DFT results

GaAuZr<sub>2</sub> in #47 / DFT-PBEsol / K<sub>0</sub> 131 GPa
Ge<sub>5</sub>STe<sub>4</sub> in #160 / DFT-PBEsol (remark: doubtful: two programs disagree under PBEsol) / theoretical band gap E<sub>g</sub> 0.00 eV
V<sub>2</sub>HfN in #129, cell parameters taken from HfTa<sub>2</sub>N / DFT-PBEsol / DOS near E<sub>F</sub> (about ±0.2 eV) 0.933 states/eV per atom / near-E<sub>F</sub> spin polarization 4.61 %
ZnCuPtSr in #160, +1.6% uniaxial strain parallel to [1-100] / DFT (r2SCAN) / theoretical band gap E<sub>g</sub> 0.00 eV
Y<sub>2</sub>SSe<sub>2</sub> in #166, cell parameters taken from Bi<sub>2</sub>SSe<sub>2</sub> / rVV10 / min. optical phonon freq. at Γ (imag. as negative) 49.68 cm^-1
Cd<sub>3</sub>Mg<sub>2</sub>Se<sub>5</sub> in #160 / DFT (r2SCAN) / volume per atom 27.8 Å³ per atom
TlGaCl5F in P1 / DD-RSH-CAM / theoretical band gap E<sub>g</sub> 3.06 eV
NaAsS2 in Pm / DFT (LDA) (remark: doubtful: it includes the strain energy of another functional's geometry) / formation energy per atom -0.65 eV/atom
Al<sub>2</sub>InBP<sub>4</sub> in #38 / DFT-PBEsol / volume per atom 19.2 Å³ per atom
Ca<sub>5</sub>Sr<sub>3</sub>N<sub>4</sub>Se in #8 / r²SCAN+D3(BJ)-ATM (remark: doubtful: the cell and its end members may not have kept one structure) / formation energy referenced to the F-43m phases of Ca<sub>8</sub>N<sub>4</sub>Se and Sr<sub>8</sub>N<sub>4</sub>Se -15.90 meV/atom
ZnK4Sb2 in #166 / SCAN / volume per atom 42.3 Å³ per atom
Rb<sub>2</sub>KCsTe<sub>2</sub> in #164 / hybrid DFT (HSE06) / theoretical lowest direct band-gap energy E<sub>dir</sub> 2.424 eV
ZrNbCN in #160 / DFT (r2SCAN) / min. optical phonon freq. at Γ (imag. as negative) 149.3 cm^-1
Mg3ZnO4 in Cmmm, at 6 GPa / DFT-PBEsol / theoretical lowest direct band-gap energy E<sub>dir</sub> 3.591 eV
AgNi<sub>3</sub>Co<sub>2</sub> in #123, -1.5% equibiaxial strain in (001) / DFT (LDA) / total magnetic moment per atom 0.91 Bohr magnetons per atom
InTa<sub>3</sub> in #123 / PET-MAD-S 1.6 (machine-learned potential) / elastic stiffness c44 76.88 GPa / Poisson's ratio from the Hill-averaged bulk and shear moduli 0.314 / longitudinal wave velocity of the polycrystalline aggregate 3.914 km s⁻¹ / transverse wave speed c<sub>T</sub> in a polycrystalline solid 2.039 km s⁻¹ / Debye temperature from elastic constants 256.1 K
Al<sub>4</sub>InSb<sub>4</sub>P in #8 / DFT (r2SCAN) (remark: doubtful) / mean electronic dielectric constant ε<sub>∞</sub> 10.58 / static refractive index n(0) averaged over directions 3.253
IrPdGe4 in P4/mmm / LDA (VWN) / DOS near E<sub>F</sub> (about ±0.2 eV) 0.317 states/eV per atom
Ag<sub>2</sub>SrSe<sub>2</sub> in #164 / vdW-DF2 / CBM effective mass 0.07 m₀
K<sub>2</sub>Ca<sub>2</sub>SbBi in #99 / PBEsol+D3(BJ) / formation energy per atom -0.76 eV/atom
TiZr<sub>5</sub>N<sub>6</sub> in #164 / DFT-PBEsol / formation energy per atom -1.91 eV/atom
SnAl<sub>2</sub>ZnP<sub>4</sub> in #121 / DFT (r2SCAN) / density 3.491 g/cm3 / mean nearest-neighbour distance 2.392 Å / lattice parameter a 5.566 Å / lattice constant c 11.12 Å / mean distance between the phosphorus site and the 4 closest atoms 2.410 Å
SnCdO<sub>3</sub> in #161 / TM / volume per atom 12.6 Å³ per atom
NaZn2GaO4 in I-42m, +1% biaxial strain in the (110) plane / DFT-PBEsol (remark: without LO-TO splitting) / highest-frequency Γ mode without LO–TO splitting 626 cm^-1